Computed values

compound	case	theory	remark	reaction energy (negative = exothermic) [eV]
otherwise bare Si₀.₅Ge₀.₅(001)-2×1 surface, biaxially strained by −2.0% to match the in-plane lattice of Si	reaction Si2H5* → SiH2* + SiH3* (decomposition of an adsorbed fragment; the group's SiH3 moves to a surface Si atom that is two bonds from its site, and its Si atom bonds to a surface Ge atom that is two bonds from its site) at the two atoms of one dimer (Si-Si2H5 and Si-H), surface cell area 2.36 nm²	r2SCAN+rVV10	not checked against measurements; one random arrangement of the alloy; other bonds change too; the product isn't quite the equation's; the reference surface isn't in its lowest form	1.54